Computed values

With r²SCAN+U+rVV10, we obtain for RbCrI3 (C2/c) an elastic stiffness constant C11 of 27.1 GPa, an elastic stiffness constant C12 of 9.7 GPa, an elastic stiffness constant C13 of 8.9 GPa, an elastic stiffness constant C22 of 28.6 GPa, an elastic stiffness constant C23 of 7.4 GPa and an elastic stiffness constant C33 of 28.8 GPa.